DFT results

formula & symmetry & case & method & remark & result & lab value \\
\hline
AgCa$_{5}$ & P4/mmm & - & PBEsol & - & volume 34.7 Å³ per atom & - \\
Ga$_{2}$MnBaGe & P2/m & cadmium incorporated on the gallium sublattice, 1 in 12 & TASK & - & density of states within about 0.4 eV of the Fermi level 0.351 states/eV per atom & - \\
Ag3In & I4/mmm & - & HSE06 & - & computed band gap 0.00 eV & - \\
AuLaS$_{2}$ & Pnnm & - & HSE06 & - & computed widest gap near the Fermi level 2.380 eV; computed gap between filled and empty levels 2.380 eV & - \\
Zn$_{4}$IrY & F$\bar{4}$3m & neutral iridium vacancy defect, 24-atom cell, from the pure elements & r2SCAN & doubtful & formation energy 2.94 eV & - \\
SnNiAuIn & C2/m & (010) surface, 8.3 Å film & PBEsol & - & surface energy 1.09 J/m² & - \\
GaAlAsSb & Pmm2 & (100) surface, 18.8 Å film & HSE06 & - & mean distance to the nearest neighbour 2.526 Å; distance between the film's outermost nuclei 17.53 Å; shortest distance between two atoms 2.434 Å & - \\
RbTe & Pbam & neutral native rubidium interstitial, 32-atom cell & PBEsol & doubtful: the cell, or its vacuum, may be too small for this result & largest shift of a host atom 2.590 Å & - \\
In$_{2}$Sc$_{3}$Y$_{3}$N$_{8}$ & Pm & lead incorporated on the indium sublattice (site 1 of 2), 1 in 4 & PBEsol & - & computed widest gap near the Fermi level 0.415 eV; computed gap between filled and empty levels 0.000 eV & - \\
Tl2InTiCl6 & R-3 & Pt substituting for Ti, 1 in 4 & PBEsol & doubtful & substitution energy 4.46 eV & - \\
hafnium trisulfide & P2$_{1}$/m & - & RS-DDH & - & computed widest gap near the Fermi level 2.061 eV; computed gap between filled and empty levels 2.061 eV & optical gap 1.95 eV (ZrSe3 type, diffuse reflectance spectroscopy) \\
GaPSe$_{4}$ & P$\bar{4}$2c & - & HISS & - & computed widest gap near the Fermi level 2.874 eV; computed gap between filled and empty levels 2.874 eV & - \\